First-principles data

Formula  Space group  Functional  Result
LiSc3O4  Pm-3m  DFT-PBEsol  smallest unscreened plasma frequency for any polarisation direction 5.71 eV; maximum directional plasma frequency ωp,max 5.71 eV; √⟨v_F²⟩ 8.00 10⁵ m/s; ρλ 12.0 10⁻¹⁶ Ω m²; ρλ along the best axis 12.0 10⁻¹⁶ Ω m²; highest ρλ among the transport axes 12.0 10⁻¹⁶ Ω m²
NaAl5Ge  P4/nmm  DFT-PBEsol  smallest unscreened plasma frequency for any polarisation direction 1.14 eV; maximum directional plasma frequency ωp,max 7.80 eV; √⟨v_F²⟩ 9.68 10⁵ m/s; ρλ 12.3 10⁻¹⁶ Ω m²; ρλ along the best axis 8.3 10⁻¹⁶ Ω m²; highest ρλ among the transport axes 278.3 10⁻¹⁶ Ω m²
Cu4Na3Se4  C2/m, No. 12  r2SCAN+rVV10  smallest unscreened plasma frequency for any polarisation direction 0.30 eV; maximum directional plasma frequency ωp,max 3.97 eV; √⟨v_F²⟩ 3.58 10⁵ m/s; ρλ 37.1 10⁻¹⁶ Ω m²; ρλ along the best axis 12.7 10⁻¹⁶ Ω m²; spin polarization of the current (negative for minority spin) 0.0 %
Zr2PdN  Cmcm  DFT-PBEsol  smallest unscreened plasma frequency for any polarisation direction 3.47 eV; maximum directional plasma frequency ωp,max 4.71 eV; √⟨v_F²⟩ 3.16 10⁵ m/s; ρλ 10.9 10⁻¹⁶ Ω m²; ρλ along the best axis 8.5 10⁻¹⁶ Ω m²; highest ρλ among the transport axes 13.6 10⁻¹⁶ Ω m²
Ni4Nb  I4/m, No. 87  DFT-PBE  smallest unscreened plasma frequency for any polarisation direction 2.77 eV; maximum directional plasma frequency ωp,max 2.84 eV; √⟨v_F²⟩ 1.72 10⁵ m/s; ρλ 12.2 10⁻¹⁶ Ω m²; ρλ along the best axis 11.4 10⁻¹⁶ Ω m²; highest ρλ among the transport axes 12.7 10⁻¹⁶ Ω m²
Nb2CP  P6_3/mmc, No. 194  DFT (r2SCAN)  smallest unscreened plasma frequency for any polarisation direction 4.96 eV; maximum directional plasma frequency ωp,max 5.61 eV; √⟨v_F²⟩ 6.42 10⁵ m/s; ρλ 12.4 10⁻¹⁶ Ω m²; ρλ along the best axis 11.4 10⁻¹⁶ Ω m²; highest ρλ among the transport axes 12.9 10⁻¹⁶ Ω m²
LiIr2B  Fm-3m  DFT-PBE  smallest unscreened plasma frequency for any polarisation direction 9.19 eV; maximum directional plasma frequency ωp,max 9.19 eV; √⟨v_F²⟩ 7.63 10⁵ m/s; ρλ 4.9 10⁻¹⁶ Ω m²; ρλ along the best axis 4.9 10⁻¹⁶ Ω m²; highest ρλ among the transport axes 4.9 10⁻¹⁶ Ω m²
CaPtSn  Pnma  DFT (r2SCAN)  smallest unscreened plasma frequency for any polarisation direction 3.09 eV; maximum directional plasma frequency ωp,max 4.36 eV; √⟨v_F²⟩ 5.95 10⁵ m/s; ρλ 20.9 10⁻¹⁶ Ω m²; ρλ along the best axis 16.8 10⁻¹⁶ Ω m²; highest ρλ among the transport axes 32.7 10⁻¹⁶ Ω m²
HgSr5Ge2  I4/mcm, No. 140  DFT-PBE  smallest unscreened plasma frequency for any polarisation direction 1.27 eV; maximum directional plasma frequency ωp,max 1.41 eV; √⟨v_F²⟩ 1.73 10⁵ m/s; ρλ 50.8 10⁻¹⁶ Ω m²; ρλ along the best axis 50.5 10⁻¹⁶ Ω m²; highest ρλ among the transport axes 51.0 10⁻¹⁶ Ω m²
Ru2YP2  I4/mmm, No. 139  DFT-PBEsol  smallest unscreened plasma frequency for any polarisation direction 3.75 eV; maximum directional plasma frequency ωp,max 5.29 eV; √⟨v_F²⟩ 5.45 10⁵ m/s; ρλ 15.5 10⁻¹⁶ Ω m²; ρλ along the best axis 11.2 10⁻¹⁶ Ω m²; highest ρλ among the transport axes 19.3 10⁻¹⁶ Ω m²
InTaS2  P-6m2  DFT (r2SCAN)  smallest unscreened plasma frequency for any polarisation direction 2.86 eV; maximum directional plasma frequency ωp,max 4.04 eV; √⟨v_F²⟩ 5.67 10⁵ m/s; ρλ 21.9 10⁻¹⁶ Ω m²; ρλ along the best axis 18.1 10⁻¹⁶ Ω m²; highest ρλ among the transport axes 38.0 10⁻¹⁶ Ω m²
Ni2Po2Br  R-3m  DFT (r2SCAN)  smallest unscreened plasma frequency for any polarisation direction 1.32 eV; maximum directional plasma frequency ωp,max 4.20 eV; √⟨v_F²⟩ 5.14 10⁵ m/s; ρλ 20.9 10⁻¹⁶ Ω m²; ρλ along the best axis 14.7 10⁻¹⁶ Ω m²; highest ρλ among the transport axes 132.4 10⁻¹⁶ Ω m²
GaNb3HfC3  P3m1, No. 156  DFT (r2SCAN)  smallest unscreened plasma frequency for any polarisation direction 1.01 eV; maximum directional plasma frequency ωp,max 1.25 eV; √⟨v_F²⟩ 3.14 10⁵ m/s; ρλ 117.9 10⁻¹⁶ Ω m²; ρλ along the best axis 105.4 10⁻¹⁶ Ω m²; highest ρλ among the transport axes 154.5 10⁻¹⁶ Ω m²
NbPtGe  Pnma  DFT-PBEsol  smallest unscreened plasma frequency for any polarisation direction 2.39 eV; maximum directional plasma frequency ωp,max 2.65 eV; √⟨v_F²⟩ 2.48 10⁵ m/s; ρλ 21.1 10⁻¹⁶ Ω m²; ρλ along the best axis 19.9 10⁻¹⁶ Ω m²; highest ρλ among the transport axes 22.1 10⁻¹⁶ Ω m²
Sn4NiSr  Cmcm, No. 63  DFT-PBE  smallest unscreened plasma frequency for any polarisation direction 4.28 eV; maximum directional plasma frequency ωp,max 4.65 eV; √⟨v_F²⟩ 5.99 10⁵ m/s; ρλ 15.5 10⁻¹⁶ Ω m²; ρλ along the best axis 14.4 10⁻¹⁶ Ω m²; highest ρλ among the transport axes 16.9 10⁻¹⁶ Ω m²
RuLi2Si  P4/nmm, No. 129  DFT (r2SCAN)  smallest unscreened plasma frequency for any polarisation direction 1.20 eV; maximum directional plasma frequency ωp,max 3.88 eV; √⟨v_F²⟩ 4.50 10⁵ m/s; ρλ 23.8 10⁻¹⁶ Ω m²; ρλ along the best axis 17.1 10⁻¹⁶ Ω m²; highest ρλ among the transport axes 105.6 10⁻¹⁶ Ω m²
TiP-type ZrAs  P6_3/mmc, No. 194  DFT (r2SCAN)  smallest unscreened plasma frequency for any polarisation direction 2.33 eV; maximum directional plasma frequency ωp,max 3.22 eV; √⟨v_F²⟩ 4.43 10⁵ m/s; ρλ 27.2 10⁻¹⁶ Ω m²; ρλ along the best axis 23.7 10⁻¹⁶ Ω m²; highest ρλ among the transport axes 38.5 10⁻¹⁶ Ω m²
Hg2Rb  Imma, No. 74  DFT (r2SCAN)  smallest unscreened plasma frequency for any polarisation direction 3.03 eV; maximum directional plasma frequency ωp,max 3.81 eV; √⟨v_F²⟩ 5.43 10⁵ m/s; ρλ 23.5 10⁻¹⁶ Ω m²; ρλ along the best axis 19.9 10⁻¹⁶ Ω m²; highest ρλ among the transport axes 29.5 10⁻¹⁶ Ω m²
ZrHf2ScN4  P4/mmm, No. 123  DFT (r2SCAN)  smallest unscreened plasma frequency for any polarisation direction 7.86 eV; maximum directional plasma frequency ωp,max 7.87 eV; √⟨v_F²⟩ 10.11 10⁵ m/s; ρλ 8.3 10⁻¹⁶ Ω m²; ρλ along the best axis 8.2 10⁻¹⁶ Ω m²; highest ρλ among the transport axes 8.3 10⁻¹⁶ Ω m²
B20 RhSi  P2_13, No. 198  DFT (r2SCAN)  smallest unscreened plasma frequency for any polarisation direction 1.44 eV; maximum directional plasma frequency ωp,max 1.44 eV; √⟨v_F²⟩ 2.85 10⁵ m/s; ρλ 77.2 10⁻¹⁶ Ω m²; ρλ along the best axis 77.2 10⁻¹⁶ Ω m²; highest ρλ among the transport axes 77.2 10⁻¹⁶ Ω m²
CaAc2Te7  Cmmm  r2SCAN+rVV10  smallest unscreened plasma frequency for any polarisation direction 0.31 eV; maximum directional plasma frequency ωp,max 6.35 eV; √⟨v_F²⟩ 15.05 10⁵ m/s; ρλ 27.6 10⁻¹⁶ Ω m²; ρλ along the best axis 18.4 10⁻¹⁶ Ω m²; spin polarization of the current (negative for minority spin) 0.0 %
PtLaSi  I4_1md, No. 109  r2SCAN+rVV10  smallest unscreened plasma frequency for any polarisation direction 2.64 eV; maximum directional plasma frequency ωp,max 3.22 eV; √⟨v_F²⟩ 3.47 10⁵ m/s; ρλ 21.1 10⁻¹⁶ Ω m²; ρλ along the best axis 18.8 10⁻¹⁶ Ω m²; highest ρλ among the transport axes 27.9 10⁻¹⁶ Ω m²
Sn3Ra  P6_3/mmc, No. 194  DFT (r2SCAN)  smallest unscreened plasma frequency for any polarisation direction 2.39 eV; maximum directional plasma frequency ωp,max 8.05 eV; √⟨v_F²⟩ 8.82 10⁵ m/s; ρλ 18.9 10⁻¹⁶ Ω m²; ρλ along the best axis 8.1 10⁻¹⁶ Ω m²; highest ρλ among the transport axes 55.6 10⁻¹⁶ Ω m²
Cu2ZrP2  P-3m1, No. 164  DFT (r2SCAN)  smallest unscreened plasma frequency for any polarisation direction 2.48 eV; maximum directional plasma frequency ωp,max 3.19 eV; √⟨v_F²⟩ 6.34 10⁵ m/s; ρλ 42.9 10⁻¹⁶ Ω m²; ρλ along the best axis 32.0 10⁻¹⁶ Ω m²; highest ρλ among the transport axes 51.7 10⁻¹⁶ Ω m²